According to SevenNet-l3i5 (machine-learned potential), KAlHf₂S₅O (No. 38) has a volume per atom of 22.9 Å³/atom.